DFT results

NaCrSe₂ [R3̄m, rhombohedral] (under +4.5% shear between [0001] and [11̄00]) was studied in PW91, where its maximum spin magnetic moment on a single atom equals 3.032 Bohr magnetons, its E(ε) − E(0) equals 3.461 meV per atom and its τ equals 1.196 GPa. As measured, unstrained NaCrSe2 (R-3m) has an ordered moment of 2.36 μB (for Cr, powder neutron diffraction).
Within r²SCAN, SbTaO₄ [Cmmm, orthorhombic] is found to have a calculated energy band gap of 1.0 eV. Experiment gives SbTaO4 (phase not stated) a band gap of 3.7 eV (powder).
InBAsSb [R3m, rhombohedral] was studied in PBEsol, where its electronic density of states near the Fermi level (within about 0.2 eV) equals 0.353 states/eV per atom and its average Fermi velocity equals 8.773 10⁵ m/s.
Zr₃WMo₂N₆ [P3m1, trigonal] (pressure: 15 GPa) was studied in r²SCAN, where its relative change in volume ΔV/V0 equals -4.594 %.